Computed values

Ge-substituted wurtzite Al0.67Sc0.33N (cation-site fraction 6.25%) with compensating cation vacancies (cation-site fraction 2.08%) (fully relaxed, single Al28Sc16Ge3N48 SQS, single domain) was studied in r2SCAN+rVV10 (remark: this method missed its lab check), where its d33 piezoelectric coefficient equals 21.3 pm/V, its d31 piezoelectric coefficient equals -7.3 pm/V, its d15 piezoelectric coefficient equals -2.6 pm/V and its effective piezoelectric coefficient d33,f of a clamped film along c equals 12.47 pm/V.
Ba-doped polar orthorhombic ZrO2 (Pca2₁) with Ba on 3.12% of cation sites and charge-compensating vacancies on 1.56% of O sites (polar-phase (001) in-plane lattice, ε_∥ = -1%, this phase in its lowest-energy epitaxial orientation, single quasirandom Zr31BaO63 supercell) was studied in PBEsol (remark: not checked against measurements), where its shortest cell edge in the pseudocubic setting equals 5.002 angstrom, its intermediate pseudo-cubic cell parameter equals 5.132 angstrom and its longest edge of the pseudocubic cell equals 5.223 angstrom.
Within PBE0-D3(BJ)//ωB97X-D3(BJ), gaseous B(OEt) (name: ethoxoboron) (remark: not checked against measurements) is found to have a vertical ionization energy of 8.88 eV, an IE_ad of 8.60 eV, an EA (adiabatic, anion made up of loosely associated fragments) of 0.84 eV and a vertical detachment energy (VDE) of the anion as a loosely bound fragment complex of 2.62 eV.
Within rev-vdW-DF2//r2SCAN+rVV10, the reaction [C6H13S]* + HfCl4 → Cl* + [C6H13S]HfCl3 at a full inhibitor layer of hexanethiol (bound by HexSH → C6H13S* + ½ H2; 6.1 per nm²) on W(110) (clean surface) (in-plane cell area 1.48 nm²) (remark: not checked against measurements) is found to have an overall energy change of reaction from isolated reactants to isolated products of 2.50 eV.
the transition state for formation of CH3OSi(OCH3)(SiH3)OCH3 and SiH3OCH3 from Si(OCH3)4 and Si2H6 by homogeneous vapor-phase silylation (on the S = 0 spin surface) was studied in ωB97X-D3(BJ), where its interatomic distance R(Si-O) of the incipient bond equals 1.80 angstrom and its MBO of the forming Si–O bond equals 0.64.
Within r2SCAN on r2SCAN+rVV10 geometries, a Cl atom (in ClH2Si; bonded to Si, and to Si of the surface) of reacted SiH2Cl2 (split into ClH2Si (on N and Si) and Cl (on Si)) on bare β-Si3N4(0001) (coverage 0.67 per nm²) (remark: the surface is metastable, as it has a lower form; other products may be lower) is found to have a net Bader charge of the chlorine atom in the ground state of -0.76 e, a Q_Bader of Cl (final state, incl. core-hole charge) of -0.05 e and a Bader electrons gained by the adsorbate upon core-hole creation (overestimates the charge transfer) of 0.24.
Within LAK + Landauer transport, the CsCl-type NiAl(110) / about 10 Å of melt-quenched Ta3SiN2 / CsCl-type NiAl(110) junction (lowest-energy of 3 small samples, layers listed bottom to top, close-packed rows parallel) (remark: the same calculation in r2SCAN missed its lab check on sharp joins of pure metals; a learned potential made the glass) is found to have an area-normalized resistance of 3.34 fΩ m², a mean reflection coefficient for electrons of 77.4 % and a specific Landauer conductance (per unit area) of 0.2314 ×10¹⁵ S/m².
Within LDA on r2SCAN geometries, the (0001) I1 intrinsic stacking fault in CdS (cadmium sulfide) (P63mc) (ε_⊥ = −3% (tension positive), energies as enthalpies at the resulting constant normal stress) is found to have a potential energy offset for electrons across the fault, cation-face side minus anion-face side of -0.044 eV.
Within transition-state theory on RPBE with r2SCAN+rVV10's prefactor, a single Ru adatom on Ru(0001) with Cu in a quarter of its top layer (remark: not checked against measurements; the added element's arrangement is assumed) is found to have a surface-diffusion hop rate per path, lowest-barrier direction, 25 °C of 1.8e-09 s⁻¹, a surface-diffusion hop rate per path, lowest-barrier direction, 100 °C of 3.7e-05 s⁻¹, a surface-diffusion hop rate per path, lowest-barrier direction, 250 °C of 3.1 s⁻¹ and a surface-diffusion hop rate per path, lowest-barrier direction, 400 °C of 1600 s⁻¹.
Within PBEsol, Gd-doped wurtzite GaN with Gd on 8.33% of cation sites ((0001) film, ε_xx = ε_yy = +1%, single SQS cell (Ga44Gd4N48)) (remark: not checked against measurements) is found to have a thickness coupling coefficient kt² of 4.0 %.
Within r2SCAN, the single Shockley stacking fault (4,2) on (0001) in SiC (P63mc) (6H polytype, Zhdanov numbers counted towards the Si face, under 3% tensile strain along the plane's normal, counting the work against that constant stress) is found to have a normal displacement across the fault (positive for expansion) of 0.00 angstrom and a potential energy offset for electrons across the fault, cation-face side minus anion-face side of 0.000 eV.
Within r2SCAN+rVV10, a single Ru adatom on Ta(110) with Al in a quarter of its top layer (remark: this method missed its lab check on metal adatoms; the added element's arrangement is assumed) is found to have an adatom adsorption energy E_ads (gas-phase atom as zero, negative if bound) of -6.735 eV.
Within HSE06 at r2SCAN's lattice, a vacancy–Si defect pair (V_{Zn}–Si_{Ga}) in InGaZnO4 (indium gallium zinc oxide) (P2/m) (Ga and Zn ordered in rows, charge -1, C1 symmetry, local vibrational mode: the 2nd highest of 4, mainly a stretch of O-Si) (remark: its lab check passed, but had no case like this) is found to have a harm. freq. of 882 cm-1.
the aqueous SiF3-OSiH3 + NH3 reaction (Si–O cleavage, SiO2 cluster model) (associative attack at 1 molar etchant, with 3 more water molecules included explicitly) was studied in r2SCAN-D4/SMD//B3LYP-D4 (remark: this method missed its lab check), where its Gibbs free energy of the fourth transition state (Si-O bond cleavage) relative to the separated reactants at 25 °C equals 19.4 kJ mol⁻¹ and its G(product complex) − G(separated reactants) at 25 °C equals -4.1 kJ mol⁻¹.
Within r2SCAN+rVV10, wurtzite GaN with Gd on 33.3% of the cation sites ((0001) film at -1% biaxial strain, one quasi-random Ga32Gd16N48 cell) is found to have a V per cation of 26.61 Å^3, a c/a of 1.605, an average internal structural parameter u of 0.3825 and an average biaxial film stress σ_f (compressive negative) of -2.3 GPa.
A surface Co atom (bonded to 7 Si, and to Hf of the adsorbate; 0.6 Å below the adsorbate-free surface's top heavy atom; one of 3 alike) beside intact adsorbed Hf(NEtMe)4 on bare CoSi2(111), ending in a Si-Co-Si trilayer (coverage 0.91 per nm²) was studied in r2SCAN ΔSCF on r2SCAN+rVV10 geometries (remark: its lab check passed, but had no case like this), where its binding energy offset of the cobalt 2p3/2 photoemission peak from the substrate's own peak equals -0.17 eV, its Co 2p3/2 XPS shift due to initial-state effects, measured from the substrate's own peak equals -0.06 eV and its final-state term of ΔE_B(Co 2p3/2) relative to the substrate peak equals -0.11 eV.